a bilayer of GaSe-type GaInS2 (S-In-Ga-S from the bottom) on HfSe2 in AbC AbbA stacking, sites lettered from the bottom, anions in capitals, strained to a common lattice by HSE06 on r2SCAN+rVV10 geometries (remark: not checked against measurements) → theoretical electronic band gap 1.2 eV
ruthenium interstitial in amorphous TeO₂, mean of per-cell minimum-energy sites by DD-PBE0 on r2SCAN geometries (remark: not checked against measurements; a learned potential made the glass) → (4+/3+) level relative to the valence band maximum 1.65 eV, (3+/1+) level relative to the valence band maximum 2.04 eV, (1+/0) level relative to the valence band maximum 2.68 eV, (0/1-) level relative to the valence band maximum 2.85 eV
SiH₂Cl surface species on the silicon termination of C54-TiSi₂(111) with CH₃CH(CH₃)O preadsorbed at an areal density of 4.4 nm⁻², slab cell with a surface area of 1.36 nm² by RPBE//rev-vdW-DF2 (remark: the same calculation in rev-vdW-DF2 missed its lab check on clean surfaces; the surface itself rearranges; the layer rearranges into a higher form than its reference, and a lower one may exist; the layer has a lower arrangement that the search missed; the search may have missed a lower arrangement of the layer) → ΔE_form with SiH₄, HCl and H₂ gases as the energy reference 1.04 eV
TaB2 (space group P6/mmm), Re on Ta's site by r²SCAN → QTAIM atomic charge q(Re) 0.39 e, magnetic moment on the Re atom 0 μ_B, trace of the relaxation volume tensor 0.8 Å³, minimum Re-B distance 2.21 angstrom
m-HfO₂, complex of Sc on the Hf site and Ta on the Hf site, global-minimum configuration found for each charge state by DD-r2SCAN (remark: not checked against measurements) → (0/1-) level relative to the valence band maximum 5.24 eV, pressure derivative of the (0/-1) level position above the valence-band maximum 25 meV/GPa, shift per unit pressure of the (0/-1) trap depth measured from the conduction band edge, E_C − E_T -17 meV/GPa
non-crystalline In-Ga oxide of metal composition In:Ga = 3:1, In atom (with a share of the trapped electrons; neighbours O at 2.06, 2.09, 2.11 and 2.25 Å; nearest metal In at 2.85 Å; 6.52 Å from the defect) at interstitial H (charge -1; as a hydroxyl; nearest metals In at 2.5 Å, In at 2.5 Å, In at 2.6 Å, In at 2.8 Å and In at 3.2 Å) by HSE06 on r2SCAN geometries (remark: such values missed their lab check, which had only other elements; a learned potential made the glass; metals trap two of the electrons, and in HSE06 such forms are almost never as stable as charge +1; includes a lasting rearrangement of the glass) → ¹¹⁵In NMR quadrupolar coupling parameter C_Q -267 MHz, EFG asymmetry parameter η 0.48
reaction Ni(CH2CHCH2)(Cp)* → Ni(CH2CHCH)(Cp)* + H* on Ni-terminated δ-Ni2Si(100) (axes b < a < c) precovered with 4.8 I per nm², slab cell with a surface area of 1.05 nm² by optB88-vdW//rev-vdW-DF2 (remark: the same calculation in rev-vdW-DF2 missed its lab check on clean surfaces' barriers; the barrier may be too high, as the path starts above the reactants' lowest state; the layer rearranges into a higher form than its reference, and a lower one may exist; it binds differently on the clean surface) → transition-state energy relative to that on the clean surface, both referenced to the gas phase 2.99 eV
HCOOH(ads) → HCOO(ads) + H(ads) on Ru(0001) at a CH₃ precoverage of 5.9 nm⁻², slab cell with a surface area of 1.02 nm² by RPBE//rev-vdW-DF2 → activation energy from the adsorbed reactant 0.22 eV, reverse reaction barrier with respect to separately adsorbed products 1.34 eV, transition-state energy relative to that on the clean surface, both referenced to the gas phase 0.05 eV
interstitial O near the interface of amorphous HfO2 on amorphous InGaZnO4, 0.7 Å into the amorphous InGaZnO4 from interface 1, bonded to 1 In + 1 O at charge +1, bonded to 1 Ga + 1 In + 1 Zn at charge -2 by HSE06 (remark: one site in one model; this method missed its lab check) → isotropic O-17 hyperfine coupling constant of the atom with the largest spin density, charge state +1 -45.2 MHz
In in place of one Mo atom 2.4 Å below the Si-terminated hexagonal MoSi2(10-11) surface by BEEF-vdW on rescaled rev-vdW-DF2 geometries (remark: the same calculation in rev-vdW-DF2 missed its lab check on pure metals; metastable, as a structure with a displaced host atom lies over 1 eV lower) → formation energy of substitutional In at the Mo site relative to InH₃(g) − 3/2 H₂(g) and Mo(s) 2.23 eV, energy change on moving the impurity to this site from an equivalent site 4.6 Å below the surface -0.59 eV
ZnO, complex of Ag on the Zn site and the Li interstitial, charge +1, spin 1/2, about Cs symmetry, nucleus: Zn with 4 O at 1.95 to 1.99 Å, 2.97 Å from the atom with the most spin, mean of 2 alike by PBEsol on HSE06 geometries → quadrupole coupling constant of ⁶⁷Zn -7.00 MHz, local spin population from Voronoi analysis 0.011 electrons
hydroxylated α-phase Al₂O₃(0001) at 15.3 bridging OH per nm², reaction O-H* + O-Ta(OH)4* → (O)2Ta(OH)3* + H2O (condensation; following O-H* + TaCl5 → O-TaCl4* + HCl and then O-TaCl4* + H2O → O-TaCl3(OH)* + HCl and then O-TaCl3(OH)* + H2O → O-TaCl2(OH)2* + HCl and then O-TaCl2(OH)2* + H2O → O-TaCl(OH)3* + HCl and then O-TaCl(OH)3* + H2O → O-Ta(OH)4* + HCl; the grafted Ta is bonded to one O and two OH of the surface), A_cell = 1.37 nm² by r2SCAN+rVV10 → vacuum-referenced highest occupied level of the unreacted slab -6.11 eV, vacuum-aligned lowest empty level of the slab before the surface reaction -1.14 eV, outward dipole moment of the cell at the transition state relative to the unreacted surface -0.12 e Å
In₂O₃ analogue of monolayer α-In₂Se₃, homogeneous switching at fixed cell by r²SCAN (remark: not checked against measurements) → ferroelectric switching energy barrier 0.44 meV per 5-atom cell
unsupported w-AlN(0001) film (P6_3mc, 7 cation layers), 2×2 supercell, 3 × (OH⁻ on the +P face, H⁺ on the −P face), 1 Ga_Al per 33 Å² cell in the middle layers by PBEsol on r2SCAN+rVV10 geometries (remark: not checked against measurements; sensitive to the arrangement of H; its sign can depend on which middle layer the dopants took) → vacuum-level step change ΔΔE_vac (doped minus undoped, positive minus negative side of the polarisation) -0.08 eV
a-Ta₂O₅ with OH coverage of 4.7 nm⁻², surface Ta atom (bonded to 5 O, and to N of the adsorbate; 3.7 Å below the adsorbate-free surface's top heavy atom) beside the adsorbed product of the step O-Ti(NMe2)3* + H2O → O-Ti(NMe2)2(OH)* + HNMe2 (earlier: Ti(NMe2)4 binds at O-H and loses NMe2 as HNMe2), 0.79 nm⁻² coverage by HSE06 ΔSCF on r2SCAN+rVV10 geometries (remark: its lab check passed, but had no case like this; one small patch, and a learned potential made the glass; the surface is metastable, as it has a lower form; its calibration, in a metal, may not carry over; the product may have lower forms; less sure for a transition metal in a compound) → BE(Ta 4f7/2) relative to E_vac of the surface prior to adsorption (single-line experimental calibration) 30.81 eV
GaN, complex of Ca on the Ga site and the F interstitial, q = -2 by r²SCAN → q_Bader(N) for one atom 2.1 Å from the defect center -1.64 e, mean Bader charge per atom for 2 N atoms lying 2.2 Å from the defect center -1.67 e, mean Bader charge per atom for 2 Ga atoms lying 2.5 Å from the defect center 1.70 e, mean Bader charge per atom for 2 Ga atoms lying 2.8 Å from the defect center 1.62 e, mean Bader charge per atom for 3 N atoms lying 3.1 Å from the defect center -1.60 e, q_Bader(N) for one atom 3.3 Å from the defect center -1.68 e
gas-phase oxidative addition Rh(C₂H₄)(acac) + HF -> RhH(C₂H₄)(acac)F (acac = acetylacetonate), acac: acetylacetonate by ωB97M-V//ωB97X-D3(BJ) (remark: this method missed its lab check on activation energies) → Δ‡H at 298 K (singlet PES, referenced to separated reactants) 12.6 kJ mol⁻¹
gas-phase ligand exchange Ir(hfac)(CO)2 + BH3 → IrH(CO)2 + BH2OC(CF3)(CHC(CF3)(O)), hfac: hexafluoroacetylacetonate by ωB97X-D3(BJ) → ΔS_TS (298 K, 1 bar, singlet, step 1 of 2, vs. separated reactants) -143.2 J/(mol K), zero-point part of the activation enthalpy with respect to the separated reactants in step 1 of the 2-step singlet mechanism 9.3 kJ mol⁻¹
ScAl7N8 (space group Cm), interstitial Ta, an ordered alloy by r²SCAN (remark: the spin is unsure; a lower state may be missing) → no. of unpaired e⁻ (charge -1) 0.0
non-crystalline In-Ga oxide of metal composition In:Ga = 1:2, O atom (bonded to 2 In and 2 Ga at 1.89 to 2.39 Å), sample 5, generated by quenching, no defect introduced by HSE06 on r2SCAN geometries (remark: such values missed their lab check; a learned potential made the glass) → ¹⁷O QCC (C_Q) -2.28 MHz
amorphous GeSe2, one N2 molecule, at one cell's bottleneck, centred 2.51 Å from the nearest atom of the undisturbed glass, closest contact N to Se 3.03 Å by r2SCAN on r2SCAN+rVV10 geometries (remark: not checked against measurements; a learned potential made the glass; the top is approximate, as no saddle converged) → overall permeation barrier along the optimal minimum-energy path (MEP) through the glass, referenced to the isolated gas species 0.77 eV, overall diffusion barrier along the optimal minimum-energy path (MEP) through the glass, referenced to the lowest-energy site 0.80 eV
bare GaAs(110), surface Ga atom (bonded to 3 As, and to F of the adsorbate; 0.3 Å below the adsorbate-free surface's top heavy atom; one of 4 alike) beside reacted SF6 (split into F3S (with no bond to the surface) and 3 × F (on Ga)), coverage 0.74 per nm² by r2SCAN on r2SCAN+rVV10 geometries (remark: other products may be lower) → ground-state Bader charge of Ga 0.98 e, q_Bader(Ga) with the core hole (hole charge included) 0.95 e, spread of initial-state Ga 2p3/2 binding-energy shifts over like sites (maximum minus minimum) 0.28 eV
Ga₂O₃ (amorphous), O atom (bonded to 3 Ga; 3.03 Å from the defect) at an O vacancy holding two H (charge +2; as one H on metal and a hydroxyl; the missing O was bonded to 3 Ga; nearest metals Ga at 1.8 Å, Ga at 1.8 Å, Ga at 2.3 Å, Ga at 2.9 Å and Ga at 3.3 Å) by LAK on r2SCAN geometries (remark: such values missed their lab check; a learned potential made the glass) → ¹⁷O QCC (C_Q) 5.22 MHz
Ge(111) surface covered with adsorbed hydrogen, reaction GeH4(g) + H* → GeH3* + H2(g) (exchange with a surface group; the molecule's Ge atom gives one of its own H atoms to the leaving group, and takes the surface's) at a surface Ge atom, in-plane supercell area 1.25 nm² by rev-vdW-DF2//r2SCAN+rVV10 (remark: not checked against measurements) → adsorption energy before reaction (negative if bound) -0.13 eV, overall reaction energy, from separated reactants to separated products -0.47 eV, E(adsorbed products) − E(separated reactants), before desorption -0.51 eV, desorption energy of the gas-phase product 0.04 eV
nickel interstitial in amorphous As₂Se₃, q = +3 e, Fermi level in mid-gap, arithmetic mean over the global-minimum sites of the cells by PBEsol on r2SCAN geometries (remark: not checked against measurements; a learned potential made the glass; charge or spin leaves the guest in some cells; the guest binds to a flaw of the glass in some cells) → solution energy referenced to bulk Ni 1.49 eV, insertion energy relative to an isolated Ni atom -3.97 eV
MoBr₄ + HCl → MoBr₃Cl + HBr (gas-phase protonolysis) by PBE0-D3(BJ)//ωB97X-D3(BJ) (remark: the same calculation in ωB97M-V missed its lab check on transition metals' reaction enthalpies) → molar reaction enthalpy Δ_rH at T = 298 K 8.3 kJ mol⁻¹
bare rutile GeO2(110), ordered monolayer of the phosphonic acid C10H6F17O3P (R-PO(OH)2 → RPO3H* + H*, R = 1H,1H,2H,2H-perfluorodecyl, H* on a surface anion), 2.8 molecules per nm², 1 per cell by BEEF-vdW on rev-vdW-DF2 geometries (remark: not checked against measurements; sensitive to the slab's thickness) → energy of reaction per attached molecule starting from the unfunctionalised substrate and the gas (negative if downhill) -3.05 eV
non-crystalline Ga-Zn oxide of metal composition Ga:Zn = 1:2, O atom (bonded to 1 Ga and 2 Zn at 1.84 to 1.95 Å), sample 7, generated by quenching, no defect introduced by r²SCAN (remark: such values missed their lab check; a learned potential made the glass) → ¹⁷O QCC (C_Q) 4.16 MHz, EFG asymmetry parameter η 0.80
H-passivated AlN(0001) (2×2) surface with N adatoms, reaction CH3(g) + H* → CH4(g) (abstraction by a radical) at a surface N adatom, in-plane supercell area 1.00 nm² by RPBE//r2SCAN+rVV10 (remark: not checked against measurements) → overall reaction energy, from separated reactants to separated products 0.25 eV, E(adsorbed products) − E(separated reactants), before desorption 0.27 eV, desorption energy of the gas-phase product -0.02 eV
diamond (C), substitutional Be, charge 0, spin 1, about Cs symmetry, nucleus: C with 4 C at 1.50 to 1.55 Å, 1.5 Å from the atom with the most spin, mean of 2 alike, the lower in isotropic coupling's size of 2 such by HSE06 → isotropic ¹³C hyperfine coupling constant -4.18 MHz, axial component b of the carbon-13 hyperfine tensor (A∥ = a + 2b) 1.73 MHz, local spin population from Voronoi analysis 0.015 electrons, integrated s spin density inside the atomic PAW sphere -0.001 electrons, atomic p spin population ρ_p (PAW sphere) 0.007 electrons
non-crystalline In-Zn oxide of metal composition In:Zn = 1:1, H atom (neighbours Zn at 1.68 Å (which has 3 O), Zn at 1.73 Å (3 O), In at 2.42 Å (5 O); nearest O at 2.99 and 3.04 Å) at an O vacancy holding one H (charge +1; as H on metal; the missing O was bonded to 1 In and 2 Zn; nearest metals Zn at 1.7 Å, Zn at 1.9 Å, In at 2.2 Å, Zn at 3.3 Å and Zn at 3.5 Å) by HSE06 on r2SCAN geometries (remark: such values missed their lab check, which had only other elements; a learned potential made the glass) → ²H QCC (C_Q) 0.059 MHz, EFG asymmetry parameter η 0.55
Si₀.₅Ge₀.₅(100) p(2×2) buckled-dimer surface with 19.6 O atoms nm⁻² adsorbed on the initially clean surface, removal of one surface atom as Si(g), 1.23 nm² slab cell by RPBE//r2SCAN+rVV10 (remark: not checked against measurements; a rebuilt layer, which a real surface needn't reach; an upper bound; one random arrangement of the alloy) → lowest removal energy found among the sites, with any ligands supplied by the surface 7.33 eV